Calculated properties

Within r²SCAN+rVV10, a top Cu atom (originally bonded to 1 O) carrying 1 Cl and 1 NH3 (the surface has 1 H on its O atoms) on (111)-oriented Cu$_2$O with a clean surface (cell area 1.24 nm²) (remark: a state may be metastable; its electronic state is in doubt) is found to have an atoms-in-molecules (AIM) Bader charge of Cu of 0.54 e, a summed ligand Bader charge of -0.41 e, a displacement of the Cu atom away from the surface of 2.23 Å and a CN of Cu to the surface (remaining bonds, excluding ligands) of 0.

The Cu interstitial in ordered Mg$_{0.25}$Zn$_{0.75}$Se [P$\bar{4}$3m] (ordered alloy) was studied in r2SCAN, where its copper Bader net charge at a total defect charge of +1 equals 0.35 e.